Computed values

With LDA on r2SCAN+rVV10 geometries, we obtain for a shorted capacitor of polar (Pca21) Hf0.5Zr0.5O2 (111) between Ru(0001) electrodes (6 cation planes thick, ordered alloy, hcp Ru strained to fit the film, abrupt single-domain model, polarization counted from cubic fluorite, polarized from bottom to top, with one O vacancy just above cation plane 1 from the bottom (by its place in the cubic fluorite), on a site that is threefold in the bulk, one per 45 Å², neutral cell) (remark: not checked against measurements) a ΔE_vac (ref. O2, 0 K, uncorrected) of 5.44 eV.